Formula & Symmetry & Case & Theory & Result \\
\hline
LaPtZnAl2 & I4mm & on the lattice of SrPtZnAl2 & HSE06 & electronic density of states near the Fermi level (within about 0.2 eV) 0.503 states/eV per atom \\
AlHf$_2$O & P6$_3$/mmc & keeping the Ti$_2$AlO lattice & HSE12 & electronic density of states near the Fermi level (within about 0.2 eV) 0.251 states/eV per atom \\
PtIrNi2Si2 & P3m1 & - & r²SCAN & electronic density of states near the Fermi level (within about 0.2 eV) 0.324 states/eV per atom; Drude ħω_p (rms average over x, y and z) 4.427 eV; bare in-plane plasma frequency ω$_p$,ab 4.538 eV; Drude plasma energy ħω_p along the c axis 4.196 eV; ⟨ρλ⟩ (orientational average) 15.62 10⁻¹⁶ Ω m²; basal-plane ρλ 15.61 10⁻¹⁶ Ω m² \\
hexagonal PtSn & - & - & r²SCAN & electronic density of states near the Fermi level (within about 0.2 eV) 0.345 states/eV per atom; average band velocity magnitude at E$_F$ 10.87 10⁵ m/s \\